DFT results

Within r2SCAN+rVV10, rhombohedral SnY2Te4 (space group R-3m, #166) is found to have a total magnetic moment per atom of 0.00 μB per atom.